DFT results

r²SCAN gives an AlCuNi(010) slab (#63) (5.9-Å-thick slab) a surface energy per unit area of 2.04 J/m².